Computed values

| Compound | Symmetry | System | Method | Remark | A_iso(²⁹Si) [MHz] | ²⁹Si anisotropic hyperfine parameter b (with A∥ = a + 2b) [MHz] |
|---|---|---|---|---|---|---|
| diamond cubic Si | Fd-3m | Al on Si's site next to interstitial C, charge 0, spin 1/2, about C2v symmetry, nucleus: Si with 1 C at 1.82 Å and 3 Si at 2.33 to 2.46 Å, 1.82 Å from the atom with the most spin, mean of 2 alike | r2SCAN on HSE06 geometries | the isotropic part lacks core polarization | 31.3 | -0.68 |